First-principles data

r2SCAN-L gives neutral antisite bismuth on the lanthanum sublattice (next to 2 Bi, 8 La and 2 Sn) in BiSnLa6 (space group P4/mmm, #123) (32-atom cell, from the pure elements) (remark: doubtful: it includes the strain energy of another functional's geometry) a defect formation energy of -1.06 eV. HSE06 predicts that a neutral Te interstitial in MgZn7SeTe7 (space group Cm) (32-atom cell) has a calculated widest gap in the density of states around E_F of 1.497 eV and a calculated energy gap between occupied and unoccupied states of 1.497 eV. HSE06 predicts that BiCd15Se16 (space group I-43m, #217) has a calculated widest gap in the density of states around E_F of 1.488 eV and a calculated energy gap between occupied and unoccupied states of 0.000 eV. PBEsol gives a neutral Rb interstitial in RbScTe2 (space group R3m) (28-atom cell) a calculated widest gap in the density of states around E_F of 0.835 eV and a calculated energy gap between occupied and unoccupied states of 0.000 eV. HSE06 predicts that Cu2MgI4 (space group I-42m, #121) has a c44 of 12.27 GPa, a Poisson's ratio ν_H in the Hill approximation of 0.304, a polycrystalline P-wave velocity of 2.646 km s⁻¹, a transverse wave speed c_T in a polycrystalline solid of 1.403 km s⁻¹ and a Debye temperature from elastic wave velocities of 144.6 K. HSE06 predicts that a molybdenum-for-zirconium substitution in Zr2S (space group P63/mmc, #194) (1 in 16) has an energy of substitution of 2.51 eV. HSE06 predicts that Cu substituting for Ni in TiRh2Ni (space group P4/mmm) (1 in 8) has an energy of substitution of 0.21 eV. PET-OMat-S (machine-learned potential) gives a lead-for-zirconium substitution in Nb2ZrCN2 (space group P-3m1, #164) (1 in 4) an energy of substitution of 6.16 eV. MACE-MPA-0 (machine-learned potential) predicts that WPd4 (space group I4/m) has a V/N of 15.2 Å³ per atom. HSE06 gives the (110) surface of Nb3IrPt2 (space group P4/mmm) (4.0 Å film) a density of electronic states g(E) within roughly 0.2 eV on either side of the Fermi level of 0.805 states/eV per atom. PBEsol predicts that an indium-for-silicon substitution in ZnLaSi (space group P63/mmc, #194) (1 in 12) has an energy of substitution of 1.05 eV. r²SCAN predicts that a neutral tin monovacancy (next to 4 Ge) in Sn3Ge8Si (space group Pmm2, #25) (24-atom cell, from the pure elements) has a defect formation energy of 2.75 eV. HSE06 predicts that In2Ga2BAs5 (space group I-4m2) has an average electron effective mass of 0.06 mₑ. PBEsol gives TaIr3Al2 (space group P4/mmm) a density of electronic states g(E) within roughly 0.4 eV on either side of the Fermi level of 0.299 states/eV per atom. rVV10 predicts that a 2D sheet of Zr2Se3Te (space group Cc, #9) (1 layer) has an E_vac − E_CBM of 5.11 eV. HSE06 predicts that an iridium-for-palladium substitution in PdBa4P2 (space group I-42d, #122) (1 in 4) (remark: doubtful: it includes the strain energy of another functional's geometry) has an energy of substitution of 2.44 eV.